hybrid DFT (HSE06) run on AuInSn₂ (P4mm, tetragonal) (remark: without LO-TO splitting) finished: highest-frequency Γ mode without LO–TO splitting = 110 cm-1
PET-OMat-S (machine-learned potential) run on NaBe4Sb3 (R-3m) finished: elastic stiffness c44 = 9.87 GPa, Poisson's ratio νH in the Hill approximation = 0.322, longitudinal sound speed in the polycrystalline material = 3.802 km s⁻¹, polycrystalline transverse sound velocity = 1.948 km s⁻¹, elastic Debye temperature θD = 237.5 K
BEEF-vdW run on Al₃Ir₂NiTi₃ (P6̄2m, hexagonal) finished: elastic stiffness c33 = 243.4 GPa, elastic stiffness c44 = 97.50 GPa, Poisson's ratio νH in the Hill approximation = 0.284, longitudinal sound speed in the polycrystalline material = 5.833 km s⁻¹, polycrystalline transverse sound velocity = 3.201 km s⁻¹, elastic Debye temperature θD = 431.1 K
PET-MAD-S 1.6 (machine-learned potential) run on Ti2NbGeSi5 (C2) finished: G_Hill = 119.3 GPa, Hill-averaged Young's modulus = 278.8 GPa, Poisson's ratio νH in the Hill approximation = 0.168, longitudinal sound speed in the polycrystalline material = 7.620 km s⁻¹, polycrystalline transverse sound velocity = 4.813 km s⁻¹, elastic Debye temperature θD = 648.2 K
r2SCAN+D3(BJ) run on BrCl₂Y (P1, triclinic) finished: unit-cell parameter a = 6.575 Å, b lattice parameter = 6.886 Å, c-axis lattice parameter = 6.918 Å, ρ_calc = 3.110 g/cc, mean nearest-neighbour distance = 2.679 Å, mean nearest-neighbour (NN) distance of yttrium for a coordination number of 6 = 2.694 Å
hybrid DFT (HSE06) run on Al₃Co₅ (Im3̄m, cubic) finished: electronic DOS in a window of about ±0.2 eV centered on the Fermi energy = 0.443 states/eV per atom, spin polarization around the Fermi energy = -45.25 %, G_Hill = 81.72 GPa, Hill-averaged Young's modulus = 180.5 GPa, elastic stiffness c11 = 129.1 GPa, elastic stiffness c12 = 49.50 GPa
DFT (LDA) run on stibnite antimony trisulfide, (001)-plane biaxial strain: +4.5%, cell clamped out of plane finished: energy relative to the unstrained structure = 23.73 meV per atom, average in-plane stress (tensile positive) = 3.304 GPa
HISS run on SrMg2H6 (P-31m) (remark: doubtful) finished: directionally averaged hole effective mass (harmonic mean) = 0.897 m0
vdW-DF3-opt1 run on Mg2CdZnSe2S2 (Cm) finished: volume per atom = 24.0 Å^3/atom
DFT (r2SCAN) run on HfO₆SnTi (P312, trigonal) finished: volume per atom = 11.4 Å^3/atom
SevenNet-l3i5 (machine-learned potential) run on CaSnSeO6 (P312) finished: lowest optical phonon frequency at Γ (imaginary shown as negative) = 121.5 cm-1
DFT (r2SCAN) run on Zn3MoN4 (Pmn21), -3% biaxial strain in the (001) plane finished: static dielectric constant ε0 = 13.1
GFN1-xTB (tight binding) run on S₅SeW₃ (P3m1, trigonal) (remark: doubtful: it relaxed to a cell whose proportions differ from the given one's by over 8%) finished: lowest optical phonon frequency at Γ (imaginary shown as negative) = 21.35 cm-1
hybrid DFT (HSE06) run on Cu2Sn (P-3m1), on the lattice of Cu2Al finished: calculated band-gap energy = 0.00 eV
DFT-PBEsol run on Ti4AsSiN2 (P-6m2) finished: bulk resistivity at room temperature = 24.1 uOhm cm
DFT (r2SCAN) run on GeNb₃Ta₂ (R3̄m, rhombohedral) finished: volume per atom = 17.8 Å^3/atom
MACE-MPA-0 (machine-learned potential) run on Ba2Lu2O5 (P4/mmm), -1.5% biaxial strain in the (001) plane finished: energy relative to the unstrained structure = 5.983 meV per atom, average in-plane stress (tensile positive) = -3.686 GPa
MN15-L run on Cs3SO4H (P-43m) finished: calculated band-gap energy = 1.58 eV
DFT (r2SCAN) run on CuPt (P4/nmm, tetragonal) finished: electronic DOS in a window of about ±0.2 eV centered on the Fermi energy = 0.728 states/eV per atom, average band velocity magnitude at EF = 4.610 10⁵ m/s
DFT (r2SCAN) run on AlAsPSc (R3m, rhombohedral), (112̄0) biaxial strain, ε = +1% finished: volume per atom = 24.7 Å^3/atom
DFT-PBEsol run on Ga₂InSb₃ (P6₃mc, hexagonal) (remark: doubtful) finished: lattice thermal conductivity κL along c at 300 K = 7.871 W m⁻¹ K⁻¹
BEEF-vdW run on 3C-aluminum nitride, shear strain of +1.2% between the [001] and [110] directions finished: lowest optical phonon frequency at Γ (imaginary shown as negative) = 634.5 cm-1
PET-OMAD-S+D3(BJ) (machine-learned potential) run on KLiTe₂Zn (P3m1, trigonal) finished: volume per atom = 26.7 Å^3/atom
evGW0@PBEsol run on RbSnP (R3m), on the lattice of KSnP finished: calculated band-gap energy = 1.29 eV